Simulation summary

a-InGaZnO4 (6.9 OH/nm²), band of the In-O stretch of OH bonded to Al and In (mixed with the bend of OH bonded to Al and In; the lower in wavenumber of 2 such; one mode per cell) at the reacting site before the step O-H* + O-AlMe2* → (O)2AlMe* + CH4 (earlier: AlMe3 monomer binds at O-H and loses Me as CH4), cell area 1.2 nm²
functional: r²SCAN+rVV10
remark: one small patch, and a learned potential made the glass; noisy force constants
bond-parallel Cartesian force constant k∥ between the two bonded atoms: 5.8 eV/Å²